DFT results

an isolated pair of neutral Ca atoms, lowest electronic state found by scalar-relativistic r2SCAN => energy of the next electron configuration found above the lowest (0.2 Å apart) 0.41 eV, energy of the next electron configuration found above the lowest (0.25 Å apart) 0.14 eV, energy of the next electron configuration found above the lowest (0.3 Å apart) 0.12 eV, energy of the next electron configuration found above the lowest (0.35 Å apart) 0.12 eV, energy of the next electron configuration found above the lowest (0.4 Å apart) 0.96 eV, energy of the next electron configuration found above the lowest (0.45 Å apart) 0.93 eV
isolated Al⁰–Si⁰ atom pair, lowest-energy electronic state found by scalar-relativistic r2SCAN => energy of the next electron configuration found above the lowest (0.45 Å apart) 0.23 eV, energy of the next electron configuration found above the lowest (0.9 Å apart) 0.97 eV, energy of the next electron configuration found above the lowest (1 Å apart) 0.82 eV, energy of the next electron configuration found above the lowest (1.1 Å apart) 0.60 eV, energy of the next electron configuration found above the lowest (1.2 Å apart) 0.30 eV, energy of the next electron configuration found above the lowest (1.3 Å apart) 0.08 eV
an isolated pair of neutral He and Sn atoms, lowest electronic state found by scalar-relativistic r2SCAN => energy of the next electron configuration found above the lowest (0.1 Å apart) 0.59 eV, energy of the next electron configuration found above the lowest (0.125 Å apart) 0.68 eV, energy of the next electron configuration found above the lowest (0.15 Å apart) 0.70 eV, energy of the next electron configuration found above the lowest (0.2 Å apart) 0.86 eV, energy of the next electron configuration found above the lowest (2.2 Å apart) 0.86 eV, energy of the next electron configuration found above the lowest (2.4 Å apart) 0.55 eV
an isolated pair of neutral Mo and Tl atoms, lowest electronic state found by scalar-relativistic r2SCAN => energy of the next electron configuration found above the lowest (1.8 Å apart) 0.40 eV, energy of the next electron configuration found above the lowest (2 Å apart) 0.28 eV, energy of the next electron configuration found above the lowest (2.2 Å apart) 0.69 eV, energy of the next electron configuration found above the lowest (2.4 Å apart) 0.25 eV, energy of the next electron configuration found above the lowest (2.6 Å apart) 0.06 eV
isolated Na⁰–Tc⁰ atom pair, lowest-energy electronic state found by scalar-relativistic r2SCAN => energy of the next electron configuration found above the lowest (1.3 Å apart) 0.01 eV, energy of the next electron configuration found above the lowest (1.4 Å apart) 0.22 eV, energy of the next electron configuration found above the lowest (1.5 Å apart) 0.45 eV, energy of the next electron configuration found above the lowest (1.6 Å apart) 0.26 eV, energy of the next electron configuration found above the lowest (1.8 Å apart) 0.41 eV, energy of the next electron configuration found above the lowest (2 Å apart) 0.50 eV
isolated Mg⁰–Ag⁰ atom pair, lowest-energy electronic state found by scalar-relativistic r2SCAN => energy of the next electron configuration found above the lowest (0.3 Å apart) 0.77 eV, energy of the next electron configuration found above the lowest (0.35 Å apart) 0.65 eV, energy of the next electron configuration found above the lowest (0.5 Å apart) 0.70 eV, energy of the next electron configuration found above the lowest (0.7 Å apart) 0.01 eV, energy of the next electron configuration found above the lowest (0.8 Å apart) 0.80 eV, energy of the next electron configuration found above the lowest (0.9 Å apart) 0.96 eV
free pair of neutral bismuth atoms, lowest-energy electronic state found by scalar-relativistic r2SCAN => energy of the next electron configuration found above the lowest (0.45 Å apart) 0.24 eV, energy of the next electron configuration found above the lowest (0.8 Å apart) 0.78 eV, energy of the next electron configuration found above the lowest (0.9 Å apart) 0.53 eV, energy of the next electron configuration found above the lowest (1 Å apart) 0.85 eV
isolated Rb⁰–Nb⁰ atom pair, lowest-energy electronic state found by scalar-relativistic r2SCAN => energy of the next electron configuration found above the lowest (2 Å apart) 0.16 eV, energy of the next electron configuration found above the lowest (2.2 Å apart) 0.31 eV, energy of the next electron configuration found above the lowest (2.4 Å apart) 0.60 eV, energy of the next electron configuration found above the lowest (2.6 Å apart) 0.53 eV, energy of the next electron configuration found above the lowest (2.8 Å apart) 0.39 eV